First-principles data

| compound | space group | case | theory | remark | change in net magnetic moment per vacancy [μ_B] |
|---|---|---|---|---|---|
| Cu2Au5Al | Pbam | neutral Cu-site vacancy (VCu) | r2SCAN | - | 0.00 |
| Mg4HgS5 | R3m | neutral Mg-site vacancy (VMg) | r2SCAN | unsure | 0.00 |
| Cu2CdSiS4 | Pmn21 | neutral Cu vacancy | r2SCAN | - | 0.00 |
| Ag2MgMnO4 | P2/m | neutral Mn vacancy | r2SCAN+U | - | 6.45 |
| TlBiTe2 | R-3m | neutral Bi-site vacancy (VBi) | r2SCAN | - | 0.94 |
| FePd6In | P4/mmm | neutral Fe-site vacancy (VFe) | r2SCAN | - | -3.97 |
| ScMoO4 | C2/m | neutral O vacancy | r2SCAN | - | 0.00 |
| TiFeCoSi | F-43m | neutral Co-site vacancy (VCo) | r2SCAN | - | 1.93 |
| Sr3RhSn3 | C2/m | neutral Sn vacancy | r2SCAN | - | 0.00 |
| CdIr2O6 | P-31m | neutral O-site vacancy (VO) | r2SCAN | - | 0.00 |
| Ti3NiAl2N | Fd-3m | neutral N vacancy | r2SCAN | - | 0.00 |
| LiTa2N3 | Immm | neutral N vacancy | r2SCAN | - | 0.00 |